WC run on InGaAl2N4 in Pm finished: calculated band gap = 1.64 eV
SCAN run on Zn9Cd in No. 38 finished: calculated band gap = 0.00 eV
HSE06 run on TiZrSn2O6 in No. 25 finished: calculated band gap = 2.34 eV
HSE06 run on ZnO in P4/mmm, +2.4% biaxial strain in the (001) plane, other dimensions held (remark: doubtful: the step to a band edge, which was taken from another method's bands, may not hold here) finished: calculated band gap = 1.04 eV; vs measured: unstrained ZnO (adamantine, P63mc): band gap 3.3 eV (300 K)